When a surface Ni atom (bonded to 5 Si, and to B of the adsorbate; 0.1 Å below the adsorbate-free surface's top heavy atom) beside intact adsorbed BH3 on clean NiSi(010) slab (Miller indices referred to the Pnma cell with b shortest) (coverage 0.89 per nm²) is calculated with r²SCAN on r²SCAN+rVV10 geometries (remark: the thin slab distorts; the surface is metastable, as it has a lower form), the net Bader charge of the nickel atom in the ground state is -0.23 e and the Ni Bader charge (core-hole state, incl. hole charge) is 0.09 e.